Relaxed structures from a DFT study of these cases:
- a regular As-As bond with added 2 F near the interface of Al2O3 on As-terminated In0.5Ga0.5As(001)
- a regular As-As bond near the interface of Al2O3 on As-terminated In0.5Ga0.5As(001)

They can include metastable forms and reference structures, such as a clean host or a free molecule. Learned potentials proposed many of the starting structures, and made any amorphous part.

A periodic cell (Al58As56F2Ga24H4In24O81, charge -1, net moment 1 μB), relaxed in r2SCAN:
249
Lattice="11.849 0 0 0 11.7451 0 -0.5169 -0.4714 31.2563" pbc="T T T"
As 0.929 0.739 0.23
As 7.969 2.151 0.218
As 4.155 4.733 0.19
As 8.121 7.74 0.279
As 10.641 4.832 0.406
H 5.254 5.762 0.405
As 0.665 6.497 0.5
As 3.476 9.356 0.619
As 9.605 9.707 0.654
In 11.806 2.758 1.562
In 5.795 8.726 1.552
Ga 2.653 11.466 1.598
Ga 8.526 0.031 1.716
In 5.731 2.949 1.65
Ga 2.627 5.716 1.888
Ga 9.005 5.933 1.872
In 11.691 8.601 1.891
As 4.116 1.308 2.992
As 10.082 1.39 3.102
As 7.379 4.413 3.113
As 4.185 7.189 3.172
As 7.261 10.187 3.193
As 1.428 4.113 3.288
As 1.397 10.127 3.297
As 10.137 7.28 3.523
Ga 8.682 2.823 4.568
In 5.655 11.662 4.624
Ga 2.852 2.712 4.66
In 5.705 5.711 4.686
Ga 2.805 8.628 4.664
In 11.58 11.609 4.655
In 11.723 5.63 4.77
Ga 8.645 8.75 4.758
As 1.421 1.28 6.108
As 7.321 1.35 6.07
As 10.022 4.211 6.144
As 7.28 7.22 6.149
As 4.127 10.14 6.12
As 4.167 4.187 6.156
As 1.456 7.171 6.158
As 10.036 10.17 6.195
Ga 8.663 -0.103 7.593
In 5.762 2.752 7.638
In 11.67 2.753 7.584
Ga 2.789 5.679 7.591
Ga 8.666 5.731 7.578
In 11.659 8.635 7.603
In 5.705 8.687 7.631
Ga 2.755 11.561 7.599
As 1.401 4.242 9.05
As 4.139 1.266 9.07
As 10.056 1.31 9.056
As 7.329 4.272 9.078
As 4.124 7.155 9.053
As 10.033 7.17 9.058
As 1.406 10.102 9.077
As 7.322 10.16 9.068
Ga 2.772 2.76 10.492
Ga 8.716 2.797 10.508
In 11.605 5.667 10.528
Ga 2.749 8.585 10.525
Ga 8.672 8.665 10.523
In 11.647 11.577 10.53
In 5.746 -0.157 10.593
In 5.699 5.715 10.558
As 1.378 1.352 11.959
As 7.36 1.379 11.999
As 4.124 4.19 11.999
As 10.064 4.176 12.04
As 1.342 7.133 11.98
As 7.302 7.189 11.997
As 4.17 10.014 11.965
As 10.059 10.109 11.989
Ga 2.785 -0.192 13.267
Ga 8.759 -0.077 13.431
Ga 2.646 5.586 13.412
Ga 8.645 5.671 13.417
In 5.801 2.836 13.542
In 11.597 8.588 13.485
In -0.174 2.747 13.589
In 5.735 8.607 13.577
As 4.097 1.26 14.741
As 1.358 10.232 14.735
As 4.005 7.001 14.843
As 9.946 7.088 14.899
As 7.426 10.223 14.855
As 10.124 1.251 15.086
As 1.367 4.231 15.104
As 7.341 4.358 15.079
Ga 2.658 8.667 16.063
In 5.726 -0.059 16.264
Ga 2.751 2.528 16.395
Ga 8.754 8.713 16.37
Ga 8.771 2.835 16.468
In 11.424 5.633 16.527
In 5.518 5.673 16.585
In -0.092 11.473 16.612
As 4.634 9.543 17.304
As 0.684 7.872 17.448
As 6.487 7.967 17.503
As 4.548 3.483 17.73
H 8.424 0.254 17.763
As 2.115 0.573 17.754
As 7.354 1.329 17.802
As 10.64 9.437 17.926
As 10.075 4.179 18.224
F 8.789 6.66 18.197
H 1.167 7.71 18.874
Al 3.047 3.934 19.466
Al 8.608 5.813 19.714
O 1.433 4.623 19.751
O 6.812 5.912 19.781
O 9.547 11.418 19.789
Al -0.09 3.622 19.85
O 0.036 1.842 20.026
Al 6.859 7.858 19.972
Al 1.636 0.982 20.099
F 4.155 9.379 20.148
O 6.841 9.642 20.132
O 4.452 0.342 20.267
Al 7.452 1.704 20.267
Al 10.401 0.958 20.51
O 9.151 2.256 20.526
O 3.837 5.153 20.575
O 8.634 7.527 20.552
Al 5.408 10.695 20.646
Al 8.216 10.661 20.577
O 2.772 2.478 20.668
O 6.084 2.779 20.724
Al 4.513 1.918 20.82
Al 5.483 5.761 20.908
O 7.044 0.164 21.014
Al 2.133 5.833 21.044
O 5.507 7.497 21.209
O 1.19 -0.181 21.297
O 8.789 4.97 21.428
O 2.604 7.503 21.401
O 11.182 3.825 21.558
O 0.376 6.377 21.585
Al 9.772 8.264 21.721
Al 4.106 8.472 21.844
Al 9.359 3.349 21.94
O -0.358 8.889 21.878
O 9.041 9.876 21.948
O 4.825 10.128 22.237
O 10.531 0.654 22.292
O 6.302 5.119 22.393
Al 1.068 7.845 22.375
Al 0.625 10.389 22.394
O 4.428 2.648 22.535
Al 6.199 3.33 22.483
O 1.982 4.743 22.495
O 7.818 2.556 22.625
Al 0.186 4.975 22.603
Al 2.718 3.187 22.752
Al 8.011 5.857 22.781
O 9.261 7.156 23.047
O 1.928 9.405 23.017
Al 9.734 10.833 23.25
Al 11.429 1.815 23.313
O 1.261 2.377 23.307
O 10.124 2.975 23.621
O 4.077 7.796 23.664
Al 4.867 11.048 23.704
O 5.947 0.819 23.838
O 11.402 10.688 23.872
Al 7.552 1.496 24.022
O 8.523 0.018 24.099
O 1.219 7.315 24.08
O 3.586 0.571 24.186
O 6.136 3.262 24.331
O 8.389 4.842 24.268
O -0.393 5.165 24.296
O 7.043 6.892 24.375
Al 4.673 2.016 24.466
Al 2.606 8.6 24.527
O 6.173 10.061 24.492
O 3.203 3.316 24.622
O 9.025 9.378 24.595
Al 8.751 7.65 24.687
Al 9.978 4.269 24.846
Al 5.308 7.226 24.764
O 3.775 10.009 24.918
O -0.047 1.403 25.017
Al 6.699 4.854 25.001
Al 7.758 10.452 25.07
Al 1.527 2.391 25.217
O 5.029 5.522 25.243
Al 0.8 6.115 25.307
Al -0.136 -0.282 25.421
Al 3.036 -0.259 25.708
O 7.948 1.744 25.798
Al 3.577 4.636 25.8
O 2.442 5.91 25.952
O 9.529 6.95 26.041
O 1.365 10.782 25.964
Al 5.325 9.877 26.067
O 0.97 3.678 26.248
O 2.462 1.332 26.322
O 4.957 2.078 26.288
O 5.306 8.112 26.322
O 2.219 8.452 26.295
O 9.897 3.488 26.426
O 10.323 0.05 26.514
Al 9.57 1.699 26.59
Al 6.597 2.49 26.677
O 6.868 4.254 26.668
O 7.131 10.267 26.701
O 0.288 6.729 26.907
O 4.444 11.185 26.92
Al 10.591 7.569 27.263
O 11.151 9.27 27.282
Al 1.145 9.569 27.329
Al 3.523 2.078 27.547
O 3.474 3.893 27.464
Al 2.152 7.008 27.456
Al 1.131 3.684 27.98
Al 5.222 7.653 28.049
Al 10.636 10.843 28.024
O 3.847 6.566 28.246
Al 9.716 3.759 28.266
Al 6.787 4.923 28.292
O 9.409 1.981 28.361
O 6.928 2.119 28.357
O 6.623 6.651 28.435
Al 7.706 10.065 28.356
O 0.48 11.145 28.4
O 8.446 8.523 28.473
O 1.803 8.482 28.65
O 1.863 2.161 28.651
O 11.372 4.137 28.685
O 1.694 5.337 28.709
Al 4.779 11.3 28.677
O 8.486 4.954 28.751
O 4.738 9.2 28.783
O 9.07 11.173 28.769
O 4.48 1.406 28.922
O 10.368 6.793 28.868
Al 3.634 4.935 28.966
Al 8.467 6.891 29.119
O 6.564 11.254 29.069
Al 8.022 0.895 29.17
O 5.449 4.173 29.167
O 3.008 11.088 29.219
Al -0.059 5.762 29.341
Al 1.565 0.488 29.357
Al 5.719 2.437 29.649
Al 3.089 9.315 29.571
H 9.53 9.413 30.484

A periodic cell (Al58As56F2Ga24H4In24O81), relaxed in r2SCAN:
249
Lattice="11.849 0 0 0 11.7451 0 -0.5169 -0.4714 31.2563" pbc="T T T"
As 0.923 0.728 0.233
As 7.959 2.124 0.205
As 4.157 4.719 0.198
As 8.116 7.738 0.266
As 10.634 4.812 0.393
H 5.262 5.742 0.419
As 0.655 6.48 0.492
As 3.466 9.352 0.65
As 9.602 9.696 0.65
In 11.793 2.744 1.567
In 5.789 8.716 1.563
Ga 2.641 11.461 1.617
Ga 8.522 0.005 1.731
In 5.729 2.924 1.661
Ga 2.618 5.702 1.892
Ga 9.001 5.914 1.859
In 11.688 8.582 1.89
As 4.107 1.291 3.006
As 10.074 1.372 3.113
As 7.38 4.394 3.115
As 4.178 7.174 3.182
As 7.253 10.161 3.211
As 1.419 4.095 3.293
As 1.383 10.112 3.307
As 10.131 7.256 3.518
Ga 8.675 2.802 4.581
In 5.642 11.639 4.639
Ga 2.841 2.695 4.671
In 5.703 5.69 4.687
Ga 2.793 8.613 4.675
In 11.566 11.585 4.669
In 11.711 5.606 4.778
Ga 8.636 8.711 4.765
As 1.412 1.256 6.121
As 7.312 1.325 6.083
As 4.11 10.125 6.144
As 4.166 4.167 6.158
As 10.021 4.181 6.166
As 1.448 7.147 6.166
As 7.286 7.173 6.172
As 10.016 10.14 6.198
In 5.755 2.735 7.646
In 11.664 2.717 7.608
Ga 2.794 5.66 7.591
Ga 8.665 5.678 7.621
In 11.626 8.594 7.596
In 5.708 8.665 7.623
Ga 2.735 11.547 7.632
Ga 8.649 11.608 7.602
As 4.148 7.125 9.049
As 4.135 1.269 9.096
As 10.041 1.264 9.078
As 1.409 4.22 9.051
As 7.336 4.199 9.134
As 10.029 7.134 9.096
As 1.345 10.072 9.077
As 7.318 10.126 9.085
Ga 2.779 2.777 10.522
In 11.612 5.612 10.543
Ga 2.727 8.557 10.458
Ga 8.717 2.702 10.584
In 5.731 5.697 10.574
Ga 8.65 8.623 10.551
In 11.588 11.52 10.576
In 5.756 11.583 10.593
As 1.346 1.339 11.927
As 1.403 7.072 11.946
As 4.084 10.043 11.871
As 4.159 4.207 12.044
As 7.382 1.248 12.126
As 10.069 4.127 12.073
As 7.325 7.156 12.063
As 10.003 10.038 12.077
Ga 2.755 -0.159 13.243
In -0.166 8.534 13.411
In 5.557 8.562 13.416
Ga 2.702 5.613 13.487
Ga 8.706 5.635 13.488
In -0.198 2.651 13.605
In 5.857 2.846 13.553
Ga 8.711 11.48 13.661
As 4.134 1.269 14.682
As 1.355 10.204 14.663
As 10.249 6.927 14.879
As 3.969 7.147 14.939
As 6.931 10.138 14.991
As 1.441 4.099 15.064
As 7.408 4.326 15.112
As 10.117 1.168 15.19
Ga 2.758 8.923 16.163
Ga 2.962 2.588 16.319
In 5.423 -0.082 16.469
In 5.784 6.018 16.464
Ga 8.798 2.813 16.558
In -0.169 5.501 16.553
In -0.115 11.262 16.552
Ga 9.381 8.119 16.803
As 7.073 8.539 16.858
As 1.018 7.709 17.478
H 8.302 0.18 17.746
As 2.049 0.595 17.749
As 4.641 3.72 17.688
As 7.286 1.306 17.802
As 3.632 10.427 17.925
F 8.631 6.557 17.98
As 10.114 4.225 18.217
As 11.08 9.244 18.162
F 4.778 7.687 18.62
H 1.651 7.496 18.838
Al 3.069 4.035 19.399
Al 6.136 8.037 19.586
Al 8.653 6.014 19.689
O 9.612 11.384 19.7
Al -0.078 3.638 19.841
O 1.431 4.666 19.751
O 6.816 6.337 19.804
O 0.074 1.84 19.985
O 6.756 9.647 20.036
Al 1.685 1.015 20.126
Al 7.486 1.697 20.242
O 4.568 0.423 20.33
O 9.34 7.485 20.282
Al 10.425 0.94 20.458
O 9.18 2.233 20.505
O 2.795 2.506 20.486
Al 8.314 10.534 20.452
O 3.834 5.217 20.569
O 6.133 2.793 20.704
Al 4.516 2.041 20.754
Al 5.644 10.917 20.759
Al 5.44 5.932 20.907
O 7.199 0.105 21.017
Al 2.112 5.873 21.027
O 5.24 7.666 21.189
O 8.717 4.971 21.348
O 1.328 -0.131 21.362
O 2.562 7.542 21.431
O 11.18 3.846 21.536
O 0.351 6.409 21.64
Al 9.961 8.221 21.666
Al 9.357 3.374 21.887
O -0.246 8.954 21.924
O 9.113 9.814 21.861
Al 3.952 8.468 22.122
O 4.705 10.149 22.089
O 10.59 0.632 22.236
O 6.283 5.205 22.324
Al 6.2 3.397 22.439
Al 1.07 7.848 22.437
Al 0.734 10.42 22.426
O 4.397 2.744 22.472
O 1.989 4.808 22.499
O 7.817 2.595 22.592
Al 0.182 4.974 22.606
Al 8.016 5.848 22.736
Al 2.737 3.291 22.846
O 9.21 7.176 22.974
O 2.058 9.398 23.028
Al 9.771 10.8 23.18
Al 11.447 1.817 23.276
O 1.265 2.45 23.294
O 10.131 2.972 23.58
Al 4.812 11.071 23.638
O 5.932 0.846 23.732
O 4.05 7.768 23.795
O 11.44 10.695 23.858
O 8.532 0.013 23.994
Al 7.56 1.491 23.952
O 3.583 0.602 24.169
O 8.39 4.845 24.229
O 1.183 7.388 24.159
O 6.111 3.313 24.276
O -0.39 5.169 24.299
Al 4.691 2.044 24.443
O 7.038 6.887 24.419
O 6.149 10.089 24.397
O 9.03 9.386 24.522
O 3.218 3.349 24.64
Al 8.759 7.655 24.64
Al 2.579 8.618 24.635
Al 9.977 4.258 24.818
Al 5.325 7.216 24.858
O 3.78 10.036 24.893
O -0.015 1.397 24.975
Al 6.715 4.864 25.012
Al 7.756 10.46 24.97
Al 1.516 2.403 25.222
O 5.041 5.523 25.31
Al 0.777 6.124 25.345
Al -0.121 -0.28 25.41
Al 3.044 -0.237 25.708
O 7.932 1.725 25.741
Al 3.573 4.659 25.841
O 2.434 5.933 25.966
O 9.574 6.973 25.981
Al 5.346 9.916 26.022
O 1.381 10.772 25.952
O 2.466 1.348 26.315
O 4.967 2.081 26.259
O 0.974 3.694 26.251
O 9.887 3.478 26.397
O 5.32 8.164 26.356
O 2.255 8.475 26.381
O 10.33 0.066 26.484
Al 9.547 1.696 26.569
O 7.145 10.297 26.61
Al 6.606 2.47 26.672
O 6.895 4.231 26.66
O 0.282 6.746 26.943
O 4.448 11.187 26.906
Al 10.57 7.597 27.261
O 11.156 9.292 27.276
Al 1.149 9.594 27.377
O 3.477 3.895 27.48
Al 2.138 7.008 27.512
Al 3.525 2.081 27.551
Al 1.129 3.693 27.988
Al 10.64 10.866 28.003
Al 5.212 7.675 28.081
O 9.399 1.977 28.336
O 6.925 2.097 28.344
Al 9.71 3.755 28.25
Al 6.786 4.919 28.283
O 3.846 6.572 28.266
Al 7.717 10.063 28.275
O 6.61 6.649 28.428
O 8.443 8.511 28.384
O 0.482 11.17 28.384
O 1.863 2.168 28.649
O 11.362 4.149 28.665
O 8.486 4.957 28.732
O 1.691 5.347 28.712
O 1.771 8.486 28.704
O 9.068 11.166 28.731
Al 4.771 11.273 28.672
O 4.717 9.213 28.819
O 4.483 1.392 28.91
O 10.347 6.807 28.862
Al 3.644 4.935 28.989
O 6.569 11.228 29.013
Al 8.455 6.899 29.106
Al 8.011 0.873 29.16
O 5.456 4.161 29.162
O 2.993 11.088 29.21
Al -0.078 5.777 29.329
Al 1.563 0.5 29.369
Al 5.722 2.423 29.646
Al 3.067 9.322 29.61
H 9.517 9.425 30.479

A periodic cell (Al58As56F2Ga24H4In24O81, charge +1, net moment 1 μB), relaxed in r2SCAN:
249
Lattice="11.849 0 0 0 11.7451 0 -0.5169 -0.4714 31.2563" pbc="T T T"
As 7.955 2.123 0.173
As 4.18 4.753 0.21
As 0.937 0.742 0.267
As 8.148 7.779 0.281
As 10.703 4.896 0.413
H 5.284 5.789 0.357
As 0.724 6.559 0.485
As 9.649 9.737 0.632
As 3.511 9.398 0.674
In 0.004 2.806 1.56
In 5.846 8.77 1.562
Ga 2.7 11.518 1.624
Ga 8.571 0.056 1.718
In 5.785 2.986 1.657
Ga 2.675 5.771 1.901
Ga 9.062 5.982 1.879
In 11.754 8.66 1.879
As 4.177 1.354 3.009
As 10.133 1.432 3.103
As 7.45 4.449 3.115
As 4.253 7.233 3.191
As 7.322 10.218 3.21
As 1.485 4.154 3.295
As 1.454 10.172 3.32
As 10.209 7.333 3.52
In 5.731 -0.03 4.633
Ga 8.757 2.871 4.578
Ga 2.926 2.767 4.668
In 5.794 5.762 4.692
Ga 2.879 8.682 4.678
In 11.647 11.668 4.662
In -0.053 5.685 4.77
Ga 8.726 8.796 4.765
As 1.507 1.327 6.125
As 7.402 1.398 6.089
As 4.208 10.198 6.143
As 4.257 4.236 6.166
As 10.112 4.259 6.162
As 1.543 7.213 6.171
As 7.39 7.251 6.173
As 10.114 10.221 6.207
Ga 8.758 -0.044 7.603
In -0.077 2.81 7.593
In 5.86 2.817 7.649
Ga 2.896 5.735 7.595
Ga 8.782 5.773 7.616
In -0.106 8.682 7.592
In 5.819 8.748 7.614
Ga 2.848 11.627 7.627
As 4.265 7.205 9.047
As 4.249 1.344 9.113
As 10.156 1.368 9.077
As 1.516 4.296 9.065
As 7.446 4.305 9.123
As 10.168 7.215 9.111
As 1.48 10.146 9.084
As 7.434 10.208 9.085
In -0.119 -0.119 10.539
Ga 2.895 2.859 10.528
Ga 2.871 8.638 10.467
Ga 8.793 8.725 10.531
In 5.882 -0.086 10.596
Ga 8.844 2.841 10.557
In -0.091 5.704 10.575
In 5.846 5.788 10.573
As 1.47 1.421 11.944
As 4.234 10.102 11.907
As 1.594 7.135 11.991
As 7.464 7.254 12.047
As 10.164 10.146 12.049
As 7.522 1.387 12.074
As 10.183 4.244 12.107
As 4.279 4.296 12.058
Ga 2.884 -0.091 13.236
In -0.009 8.626 13.362
In 5.746 8.636 13.449
In 5.979 2.927 13.525
Ga 8.802 5.764 13.506
Ga 8.921 -0.055 13.554
In -0.057 2.769 13.604
Ga 2.906 5.704 13.574
As 4.253 1.347 14.672
As 1.532 10.232 14.668
As 7.18 10.394 14.809
As 10.404 7.041 14.882
As 1.56 4.197 15.118
As 7.501 4.408 15.115
As 4.269 7.19 15.081
As 10.272 1.288 15.203
Ga 2.945 8.961 16.178
Ga 3.012 2.583 16.317
In 5.579 -0.003 16.427
In 0.064 11.358 16.51
Ga 8.897 2.92 16.561
In -0.063 5.61 16.608
Ga 9.73 8.542 16.636
In 5.776 5.701 16.715
As 7.413 8.948 16.683
As 1.208 7.778 17.51
H 8.418 0.287 17.757
As 2.183 0.609 17.774
As 7.382 1.392 17.791
As 4.625 3.566 17.853
As 3.82 10.475 17.911
F 7.709 6.124 18.053
As 10.106 4.394 18.211
As 11.319 9.356 18.214
F 5.225 7.585 18.431
H 1.843 7.553 18.866
Al 2.986 4.006 19.474
Al 8.479 5.929 19.689
O 9.571 11.319 19.689
Al -0.168 3.608 19.842
O 1.347 4.639 19.763
Al 6.078 7.961 19.846
O 0.014 1.802 19.915
O 6.689 9.589 20.045
Al 1.632 0.993 20.127
O 9.281 7.414 20.12
O 4.476 0.412 20.338
Al 7.434 1.685 20.258
O 6.772 6.373 20.283
Al 8.245 10.509 20.435
Al 10.383 0.881 20.45
O 9.141 2.179 20.498
O 2.709 2.489 20.547
O 3.723 5.188 20.641
O 6.073 2.761 20.732
Al 5.542 10.887 20.736
Al 4.45 2.025 20.774
O 7.114 0.069 20.958
Al 1.971 5.827 21.065
Al 5.265 5.915 21.139
O 4.953 7.664 21.211
O 1.25 -0.2 21.307
O 8.621 4.861 21.329
O 2.377 7.502 21.425
O 11.111 3.763 21.543
Al 9.86 8.133 21.557
O 0.201 6.328 21.689
O 9.024 9.732 21.816
Al 9.296 3.295 21.903
O -0.355 8.9 21.887
O 4.597 10.137 22.078
O 10.552 0.573 22.221
Al 3.695 8.517 22.167
Al 0.639 10.37 22.386
O 4.33 2.703 22.494
Al 6.132 3.303 22.486
O 1.893 4.761 22.53
O 6.148 5.114 22.474
Al 0.913 7.783 22.459
O 7.756 2.504 22.59
Al 0.087 4.879 22.648
Al 7.91 5.775 22.682
Al 2.658 3.239 22.858
O 9.085 7.122 22.884
O 1.992 9.349 22.991
Al 9.682 10.654 23.192
Al 11.371 1.753 23.287
O 1.183 2.401 23.295
O 10.063 2.92 23.595
Al 4.735 11.028 23.639
O 5.858 0.788 23.724
O 3.919 7.717 23.799
O 11.369 10.609 23.843
O 8.46 -0.071 23.969
Al 7.495 1.412 23.962
O 3.506 0.552 24.177
O 8.313 4.811 24.2
O 1.048 7.397 24.19
O 6.069 3.216 24.317
O 11.373 5.122 24.327
O 6.944 6.852 24.418
O 6.065 10.026 24.386
Al 4.614 1.983 24.468
O 8.951 9.312 24.47
O 3.14 3.288 24.649
Al 8.679 7.574 24.59
Al 2.475 8.579 24.667
Al 9.884 4.218 24.828
Al 5.219 7.168 24.847
O 3.695 9.982 24.887
O -0.074 1.315 24.97
Al 6.625 4.83 24.98
Al 7.676 10.384 24.954
Al 1.444 2.333 25.237
O 4.942 5.467 25.282
Al -0.194 -0.362 25.401
Al 0.666 6.109 25.368
Al 2.973 -0.294 25.719
O 7.875 1.656 25.737
Al 3.474 4.614 25.839
O 9.531 6.931 25.932
O 1.312 10.701 25.948
O 2.328 5.884 25.958
Al 5.273 9.853 26.018
O 2.399 1.284 26.332
O 4.899 2.024 26.273
O 0.894 3.615 26.264
O 5.234 8.104 26.35
O 9.803 3.428 26.397
O 2.187 8.42 26.41
O 10.261 0.005 26.472
Al 9.486 1.64 26.568
Al 6.545 2.443 26.641
O 6.831 4.21 26.638
O 7.082 10.216 26.594
O 4.391 11.131 26.896
O 0.194 6.712 26.972
Al 10.463 7.566 27.271
O 11.092 9.249 27.278
Al 1.082 9.542 27.404
O 3.405 3.848 27.475
Al 2.056 6.95 27.535
Al 3.462 2.033 27.561
Al 1.062 3.64 27.996
Al 10.58 10.823 28.001
Al 5.141 7.623 28.078
Al 9.644 3.703 28.247
O 9.35 1.919 28.334
O 6.875 2.05 28.312
Al 6.726 4.883 28.269
O 3.779 6.518 28.257
O 8.428 8.447 28.331
Al 7.669 9.998 28.258
O 6.55 6.614 28.45
O 0.418 11.127 28.396
O 1.813 2.124 28.659
O 11.294 4.097 28.669
O 8.42 4.902 28.741
O 1.626 5.293 28.714
O 1.709 8.438 28.734
O 9.007 11.112 28.721
Al 4.719 11.224 28.663
O 4.661 9.165 28.81
O 4.433 1.34 28.914
O 10.274 6.752 28.87
Al 3.586 4.885 28.984
O 6.52 11.172 28.994
Al 7.952 0.82 29.137
O 5.399 4.107 29.134
Al 8.401 6.856 29.121
O 2.933 11.04 29.185
Al -0.152 5.726 29.343
Al 1.513 0.457 29.369
Al 5.683 2.377 29.62
Al 3.017 9.282 29.614
H 9.561 9.44 30.456
